DFT results

Crystal  System  Theory  Remark  Binding energy (positive if bound) relative to interstitial F 8.0 Å into the In0.5Ga0.5As (Fermi level at the CBM of In0.5Ga0.5As) [eV]
As dangling bond (back-bonded to two Ga and one In) with added F near the Al₂O₃/In₀.₅Ga₀.₅As(110) interface  d = 1.0 Å from interface 2 into In₀.₅Ga₀.₅As, lower In₀.₅Ga₀.₅As(110)/Al₂O₃ interface  HSE06  one site in one model; the site was built around H, so may be tight; a lower structure may be missing; the passivant doesn't stay bonded at the defect; the defect moves or rebonds away from this site; not checked against measurements  0.16